First-principles data

Task: estimate the the study of adsorption in HSE06+D4 (starting from r²SCAN's structures) result for a (0001)-oriented K₂Hf(BO₃)₂ surface (space group R3̄m).
Answer: HSE06-D4 adsorption energy of OH 2.444 eV

Task: estimate the the study of adsorption in HSE06+D4 (starting from r²SCAN's structures) result for a (101̄0)-oriented Ti₃GaC₂ MAX phase surface.
Answer: HSE06-D4 adsorption energy of OH -1.501 eV

Q: What does the study of adsorption in HSE06+D4 (starting from r²SCAN's structures) give for a (001)-oriented LiVMoO₆ surface (space group P2₁/m) (slab: large)?
A: The HSE06-D4 adsorption energy of OH is 2.72 eV.

Q: What does the study of adsorption in HSE06+D4 (starting from r²SCAN's structures) give for a (110)-oriented La₂Zr₂O₇ surface (space group Fd3̄m)?
A: The HSE06-D4 adsorption energy of OH is -0.59 eV.

Q: What does the study of adsorption in HSE06+D4 (starting from r²SCAN's structures) give for a (100)-oriented LiGeBO₄ surface (space group I4̄)?
A: The HSE06-D4 adsorption energy of OH is 1.077 eV.

Task: estimate the the study of adsorption in HSE06+D4 (starting from r²SCAN's structures) result for a (111)-oriented LaY₃O₆ surface (space group Ia3̄).
Answer: HSE06-D4 adsorption energy of OH 1.01 eV

Q: What does the study of adsorption in HSE06+D4 (starting from r²SCAN's structures) give for a (011̄2)-oriented CaTi(BO₃)₂ surface (space group R3̄)?
A: The HSE06-D4 adsorption energy of OH is 2.28 eV.

Task: estimate the the study of adsorption in HSE06+D4 (starting from r²SCAN's structures) result for the (0001) surface of ilmenite FeTiO3 (space group R-3).
Answer: HSE06-D4 adsorption energy of OH -0.16 eV